Simulation summary

formula; symmetry; case; theory; remark; result
orthorhombic InGaP₂; No. 65; pressurized to 1.5 GPa; r²SCAN; -; "maximum first-shell bond length around indium 2.569 Å; volume change -2.025 %"
hexagonal BaTe; No. 194; -; evGW0@PBEsol; -; calculated energy band gap 2.38 eV
cubic CdSc₃N; No. 221; -; BLYP; -; E_f -1.00 eV/atom
tetragonal ZrHf₂Ru₃; No. 123; -; PET-MAD-S 1.6 (machine-learned potential); -; "single-crystal elastic constant C44 55.39 GPa; Poisson's ratio (Hill) 0.273; longitudinal wave velocity of the polycrystalline aggregate 4.439 km/s; transverse acoustic velocity v_T in polycrystalline form 2.481 km/s; Debye temperature Θ_D from the average sound velocity 318.8 K"
CoNi2Ga; P4/mmm; -1% uniaxial strain along [001]; r²SCAN+rVV10; -; "electronic DOS in a window of about ±0.2 eV centered on the Fermi energy 0.584 states/eV per atom; mean Fermi velocity ⟨v_F⟩ 2.874 10⁵ m/s; spin polarisation in the vicinity of the Fermi level -63.68 %; highest spin magnetic moment among all atomic sites 1.785 Bohr magnetons; strain energy 0.471 meV per atom; uniaxial stress (+ tensile, − compressive) -1.323 GPa"
1T-VS₂; -; sheared by +3.38% between the [11-20] and [0001] axes; HSE06+D3(BJ); -; "highest spin magnetic moment among all atomic sites 1.136 Bohr magnetons; strain energy 1.856 meV per atom; shear stress component 1.058 GPa"
monoclinic Cu₂Ni₂AgAuIn₄; No. 8; -; HISS+SOC; -; electronic DOS in a window of about ±0.4 eV centered on the Fermi energy 0.317 states/eV per atom
rhombohedral Sr₂PdSe; No. 166; with the lattice vectors of Ba₂PdSe; MS2; -; calculated direct gap E_g,dir 0.748 eV
tetragonal TiZrCu₂; No. 99; -; GGA-PBEsol; -; lowest zone-centre optic mode frequency (negative when imaginary) 154.5 cm^-1
rhombohedral Zn₂HfSiO₆; No. 146; -; r²SCAN; without LO-TO splitting; highest Γ-point phonon frequency 809 cm^-1
hexagonal PtAg; No. 194; -; EAM (force field); -; cell volume per atom 15.4 A^3/atom
monoclinic AlInF₄; No. 15; -; r²SCAN; without LO-TO splitting; highest Γ-point phonon frequency 633 cm^-1
tetragonal Be₂GeSiAs₄; No. 82; -; GGA-PBEsol; -; hole conductivity effective mass (directional harmonic mean) 0.197 mₑ
orthorhombic CaPb₂Te₃; No. 71; -; LDA; -; calculated energy band gap 0.95 eV
RhRuAl2; Fm-3m; -; r²SCAN; -; bulk modulus B 222 GPa
YScGa2; Amm2; -; r²SCAN+SOC; -; "electronic DOS in a window of about ±0.2 eV centered on the Fermi energy 0.722 states/eV per atom; mean Fermi velocity ⟨v_F⟩ 3.007 10⁵ m/s"
BeCd2Zn3Te6; P3m1; -; GW (G0W0 from r²SCAN); -; calculated energy band gap 2.01 eV
Hf2TiTe6; P-3m1; +2% biaxial strain in the (0001) plane; rVV10; -; lowest zone-centre optic mode frequency (negative when imaginary) 18.47 cm^-1
La2Cr2O3S2; I4/mmm; -; WC; not the ground state; "electronic DOS in a window of about ±0.2 eV centered on the Fermi energy 0.351 states/eV per atom; spin polarisation in the vicinity of the Fermi level 76.64 %; highest spin magnetic moment among all atomic sites 3.612 Bohr magnetons"
CdZn4S2Se3; R3m; -; r²SCAN; -; E_f -0.86 eV/atom
trigonal W₃VSi₂C₆; No. 156; pressurized to 5 GPa; r²SCAN; -; "cell length a 3.088 Å; c-axis length 16.73 Å; D_calc 8.786 g/cm3; mean nearest-neighbour (NN) spacing 1.932 Å; minimum first-shell coordination distance d_min of Si 1.866 Å; maximum first-shell bond length around silicon 1.939 Å"
rhombohedral CaB₂SiO₆; No. 148; biaxially strained by +2% in the (11-20) plane; LDA; -; calculated energy band gap 5.68 eV
Mg2Cd3ZnSe6; C222; -; GGA-PBEsol; without LO-TO splitting; highest Γ-point phonon frequency 293 cm^-1
monoclinic Zn₅NiO₆; No. 12; -; OFR2; -; highest spin magnetic moment among all atomic sites 1.563 Bohr magnetons